Computed values

vdW-DF-cx gives Ba2CdSeO6 (Fm-3m) an atomic volume of 14.0 Å^3/atom.
GGA-PBEsol predicts that orthorhombic NbCs₃O₄ (Imm2, orthorhombic) (+0.75% (001) biaxial strain) has an atomic volume of 25.8 Å^3/atom.
HSE06 hybrid DFT predicts that PtLi7 (Fm-3m) (+3% biaxial strain in the (001) plane) (remark: doubtful: the k-mesh, or the interpolation on it, may be too coarse) has a DOS near E_F (about ±0.2 eV) of 0.255 states/eV per atom.
GGA-PBEsol gives trigonal ordered CdBeS₀.₅Se₁.₅ (P3m1, trigonal) an effective mass of electrons of 0.16 m_0.
TM predicts that monoclinic TiZrPtSe₆ (Cm, monoclinic) (remark: doubtful: it includes the strain energy of another functional's geometry) has a formation energy per atom of -0.95 eV atom⁻¹.
GGA-PBEsol gives rhombohedral ordered Al₁.₂₅Ga₀.₇₅NAs (R3m, rhombohedral) a formation energy per atom of -0.41 eV atom⁻¹.
HSE06 hybrid DFT predicts that Hf6GaN (R-3) (remark: doubtful: it includes the strain energy of another functional's geometry) has a formation energy per atom of -0.57 eV atom⁻¹.
HSEsol gives tetragonal Cu₃TaZr₂ (P4/mmm, tetragonal) (remark: doubtful: the cells may be in different spin or electronic states, so their differences needn't come from the stated change) a DOS near E_F (about ±0.2 eV) of 0.841 states/eV per atom.
rev-vdW-DF2 predicts that tetragonal Sn₃CdO₄ (P4mm, tetragonal) has an effective mass of electrons of 0.95 m_0.
TPSS gives orthorhombic BiBa₂Li₂Sb (Imma, orthorhombic) a computed minimum direct band gap of 0.258 eV.
HSE06 hybrid DFT predicts that rhombohedral YAgS₂ (R3m, rhombohedral) has a strong optical absorption onset E_onset at 10 μm⁻¹ of 3.639 eV, a reflectance at 589 nm of 18.32 %, a refractive index at 589 nm of 2.497, an imaginary part of the refractive index at 589 nm of 0.000, a refractive index at 193 nm of 2.400 and an imaginary part of the refractive index at 193 nm of 1.091.
GGA-PBEsol gives tetragonal SnFeMn₂ (P4/mmm, tetragonal) (in the Mn₂FeGe lattice) an average nearest-neighbor distance of 2.534 Å and a ⟨d⟩ from the Sn site to its 12 NNs of 2.544 Å.
SevenNet-l3i5 (machine-learned potential) gives orthorhombic Ti₃GeO (Cmcm, orthorhombic) a lowest optical phonon frequency at Γ (imaginary shown as negative) of 104.9 cm-1.
PET-OMAD-S (machine-learned potential) gives Al2W3 (R-3m) an atomic volume of 15.2 Å^3/atom.
MVS gives bcc Fe (ε = -2.4% along [111], all other strain components zero) a DOS near E_F (about ±0.2 eV) of 0.607 states/eV per atom, a Fermi-surface average of v_F of 5.057 10⁵ m/s, a spin polarization near E_F of -62.61 % and a maximum spin magnetic moment on a single atom of 2.641 μ_B. Experiment gives unstrained Fe (Im-3m) an ordered moment of 2.18 μB (for Fe, spin moment, 3d plus 4s, neutron diffraction).
HSE06 hybrid DFT gives orthorhombic ordered Mg₀.₂₅Hg₀.₂₅Zn₀.₅Te (Ama2, orthorhombic) a formation energy per atom of -0.62 eV atom⁻¹.
GGA-PBEsol gives orthorhombic IrF₄ (Fdd2, orthorhombic) a net magnetization of 0.20 μB/atom.
HSE06 hybrid DFT gives La3YAu4Si4 (C2/m) a DOS near E_F (about ±0.4 eV) of 0.348 states/eV per atom.
vdW-DF-cx gives Fe3Zn (I4/mmm) a DOS near E_F (about ±0.2 eV) of 0.694 states/eV per atom, a Fermi-surface average of v_F of 3.020 10⁵ m/s, a spin polarization near E_F of -38.21 %, a maximum spin magnetic moment on a single atom of 2.332 μ_B and an E − E(Fm3̄m) of -10.89 meV/atom.
r2SCAN meta-GGA gives orthorhombic TlCs₂Br₃ (Immm, orthorhombic) a formation energy per atom of -1.75 eV atom⁻¹.
HSE06+D3 gives rhombohedral In₂MgS₄ (R3̄m, rhombohedral) a computed E_g of 2.15 eV.
r2SCAN meta-GGA predicts that tetragonal PdCo₂Fe₄Mn (I4/mmm, tetragonal) has a DOS near E_F (about ±0.2 eV) of 0.635 states/eV per atom, a spin polarization near E_F of -54.15 %, a Voigt–Reuss–Hill shear modulus of 75.74 GPa, a VRH Young's modulus of 196.8 GPa, an elastic tensor component C11 of 230.9 GPa and an elastic tensor component C12 of 129.8 GPa.
DFT-LDA gives CsCl-type FeSi an atomic volume of 10.0 Å^3/atom.
DFT-LDA predicts that monoclinic C₄H₄O₂ (P2₁, monoclinic) has a formation energy per atom of -0.37 eV atom⁻¹.
HSE06 hybrid DFT predicts that rhombohedral MgCN₂ (R3̄m, rhombohedral) (-1% uniaxial deformation along [0001]) has a computed E_g of 5.25 eV.
SCAN+rVV10 predicts that CSi3 (P-4m2) has a formation energy per atom of 0.18 eV atom⁻¹.
HSE06 hybrid DFT gives rhombohedral NiCoTa₂Si₂ (R3̄m, rhombohedral) a computed E_g of 0.00 eV.
r2SCAN meta-GGA gives tetragonal MoZr₄N₄ (I4/m, tetragonal) an atomic volume of 12.8 Å^3/atom.
MGGAC predicts that trigonal InNbTaGe (P3̄m1, trigonal) has a DOS near E_F (about ±0.2 eV) of 0.670 states/eV per atom.
r2SCAN meta-GGA gives trigonal CoRu₇Ta₂ (P3m1, trigonal) a DOS near E_F (about ±0.2 eV) of 0.857 states/eV per atom, a spin polarization near E_F of -7.31 % and a maximum spin magnetic moment on a single atom of 1.570 μ_B.
G0W0+BSE predicts that orthorhombic ordered Hf₀.₇₅Zr₀.₂₅O₂ (Amm2, orthorhombic) (+3% biaxial (001) strain at constant perpendicular cell length) has a n at 589 nm including e–h interaction of 2.217.
DFT-LDA predicts that orthorhombic As₂Te₃ (Pnma, orthorhombic) (remark: doubtful: the gap is so narrow that the bands may be inverted) has an effective mass of electrons of 0.16 m_0. In the lab, As2Te3 (C2/m) shows an electron mass of 0.36 m_e (300 K).